sX-LDA gives the PdPtTe2Se2 (010) surface [P2_1/c, No. 14] (film 6.5 angstroms in thickness) a conduction band minimum below the vacuum level of 5.59 eV.